With hybrid DFT (HSE06), we obtain for a near-interface carbon interstitial in SiO$_2$/4H-SiC(11$\bar{2}$0) (4.7 Å deep in a-SiO$_2$ from interface 1, coordination 2 O + 1 Si (q = +2), 1 O + 2 Si (q = -2)) (remark: one site in one model; a metastable level; includes a wider rearrangement of the stack; the defect moves or rebonds away from this site; not converged with the cell's size; this method missed its lab check; includes rebonding) a vertical 0-to-+1 level measured from the valence band maximum of 4H-SiC of -0.09 eV, a Franck-Condon relaxation energy in charge state +1 after the vertical transition from 0 of 0.74 eV and a 1D configuration coordinate offset ΔQ, charge states +1/0 of 9.0 amu^½ Å.